First-principles data

Calculations on Mo on V's site in V2N in P-31m with DFT-r2SCAN yield a Bader charge on Mo of 0.36 e, a magnetic moment on the Mo atom of 0 Bohr magnetons, a trace of the relaxation volume tensor of 3.0 Å³ and a nearest Mo–N separation of 2.03 angstrom.
With r2SCAN on r2SCAN+rVV10 geometries, we obtain for a Mo atom (in F4Mo; bonded to 4 F, and to 2 Ta of the surface) of reacted MoF6 (split into F4Mo (on Ta) and 2 × F (on Ta)) on clean Ta(110) (0.81 nm⁻² coverage) (remark: other products may be lower) a ground-state Bader charge of Mo of 1.04 e, a Bader charge of Mo with the core hole (hole charge included) of 0.72 e and a Bader electrons gained by the adsorbate upon core-hole creation (overestimates the charge transfer) of 1.23.
With DFT-r2SCAN, we obtain for an additional molybdenum atom in the amorphous La2Si2O7 matrix (q = 0, mean over supercells) (remark: a learned potential made the glass) a QTAIM charge of Mo at the start of migration of 0.72 e, a net spin moment at the initial site of the migration path of 4 Bohr magnetons, a shortest interatomic distance to Mo in the initial state of migration of 2.05 angstrom and a network deformation energy of the glass in the initial configuration of the diffusion hop of 3.29 eV.
Calculations on a Mo atom (bonded to 6 C) of intact adsorbed Mo(CO)6 on clean anatase TiO2(101) (0.86 nm⁻² coverage) with r2SCAN on r2SCAN+rVV10 geometries yield a ground-state Bader charge of Mo of 1.40 e, a Bader charge of Mo with the core hole (hole charge included) of 1.12 e and a Bader electrons gained by the adsorbate upon core-hole creation (overestimates the charge transfer) of 0.07.
Calculations on an additional molybdenum atom in the amorphous Hf2Si2O5N2 matrix (q = +2, mean over supercells) with DFT-r2SCAN (remark: a learned potential made the glass) yield a Bader charge of Mo at the highest-energy point of the migration path of 1.35 e, a net spin moment at the migration saddle point of 3 Bohr magnetons, a dNN(Mo) at the migration transition state of 2.04 angstrom and a strain energy of the amorphous host at the migration saddle point of 3.44 eV.
With r2SCAN on r2SCAN+rVV10 geometries, we obtain for a surface Mo atom (bonded to 10 Mo, and to I of the adsorbate; level with the adsorbate-free surface's top heavy atom; one of 8 alike) beside reacted TiI4 (split into I3Ti (on Mo) and I (on Mo)) on clean Mo(110) (0.89 nm⁻² coverage) (remark: other products may be lower) a ground-state Bader charge of Mo of 0.02 e, a Bader charge of Mo with the core hole (hole charge included) of -0.40 e and a range (max − min) of Mo 3d5/2 shifts over like atoms in the initial-state approximation of 0.06 eV.
With r2SCAN on r2SCAN+rVV10 geometries, we obtain for a Mo atom (bonded to 6 F, and to O of the surface) of intact adsorbed MoF6 on bare bixbyite In2O3(111) (coverage 0.56 per nm²) (remark: partly dissociated, with a bond stretched by over 18%; at best metastable, as a reacted form is lower; a bond of the surface opens) a ground-state Bader charge of Mo of 3.08 e.
With r2SCAN on r2SCAN+rVV10 geometries, we obtain for a Mo atom (in Cl2Mo; bonded to 2 Cl, and to 3 Ta of the surface) of reacted MoCl5 (split into Cl2Mo (on Ta) and 3 × Cl (on Ta)) on bare θ-TaN(0001), ending in Ta (coverage 1.12 per nm²) (remark: the surface is metastable, as it has a lower form; other products may be lower) a ground-state Bader charge of Mo of 0.33 e, a Bader charge of Mo with the core hole (hole charge included) of -0.01 e and a Bader electrons gained by the adsorbate upon core-hole creation (overestimates the charge transfer) of 1.24.
Calculations on an additional molybdenum atom in the amorphous Ta3N5 matrix (q = 0, mean over supercells) with DFT-r2SCAN (remark: a learned potential made the glass; a saddle is unconfirmed) yield a Bader charge of Mo at the highest-energy point of the migration path of 1.29 e, a net spin moment at the migration saddle point of 0.0 Bohr magnetons, a dNN(Mo) at the migration transition state of 1.98 angstrom and a strain energy of the amorphous host at the migration saddle point of 2.88 eV.